r2SCAN run on F impurity at the Σ5 (210)[001] symmetric tilt grain boundary in face-centered cubic Au, substituting for Au 3.1 Å from the boundary plane, one solute atom per 0.76 nm² (remark: this method missed its lab check) finished: solute binding energy relative to a substitutional site in bulk Au, negative if bound = -0.24 eV